{"compound": "Al2O3 glass", "system": "5 cells, 110 atoms per cell", "method": "PBE0-D3(BJ) on r²SCAN+rVV10 geometries", "remark": "a learned potential made the glass", "calculated median band gap Eg at Γ (band tails included) [eV]": 6.23}
{"compound": "amorphous fluorinated silicon oxide (SiOF) with 7 at.% fluorine (simulation cell Si36F8O68)", "system": "5 cells, 112 atoms per cell", "method": "PBE0-D3(BJ) on r²SCAN+rVV10 geometries", "remark": "the glass is a bond-switching model", "calculated median band gap Eg at Γ (band tails included) [eV]": 8.45}
{"compound": "Si4O5N2 glass", "system": "5 cells, 110 atoms per cell", "method": "rev-vdW-DF2 on r²SCAN+rVV10 geometries", "remark": "a learned potential made the glass", "calculated median band gap Eg at Γ (band tails included) [eV]": 3.69}